DFT results

We ran DFT-HSE06 on CaCdAsH (space group P63mc) (on the lattice of CaCdPH) and found that its calculated band gap is 1.73 eV.